Q: What does r2SCAN+rVV10 give for Mg3CdSe4 (Pmn21)?
A: The incompressibility is 51 GPa.

Q: What does r2SCAN meta-GGA give for W₂Ba₃O₉ (R3̄m)?
A: The incompressibility is 109 GPa.

Q: What does r2SCAN meta-GGA give for Y6Bi17TiO36 (P1)?
A: The incompressibility is 49 GPa.

Task: estimate the r2SCAN meta-GGA result for Nb₈CoCa₇F₄₈ (P1̄).
Answer: incompressibility 6 GPa

Q: What does r2SCAN meta-GGA give for Sn₂CoGd (Cmcm)?
A: The incompressibility is 85 GPa.

Task: estimate the r2SCAN+U result for CaZrMo(PO4)3 (R3c).
Answer: incompressibility 125 GPa

Task: estimate the r2SCAN meta-GGA result for Zn₂CdSe₃ (Cc).
Answer: incompressibility 60 GPa

Task: estimate the r2SCAN meta-GGA result for TaUC₂ (R3̄m).
Answer: incompressibility 224 GPa

Q: What does r2SCAN meta-GGA give for PtSr₄ (Cmce)?
A: The incompressibility is 17 GPa.

Task: estimate the r2SCAN meta-GGA result for BiTm (Fm3̄m).
Answer: incompressibility 61 GPa

Task: estimate the r2SCAN+rVV10 result for Sn₃LiTe₄ (I4/mmm).
Answer: incompressibility 45 GPa

Task: estimate the r2SCAN meta-GGA result for AuK₃Te (Pnma).
Answer: incompressibility 14 GPa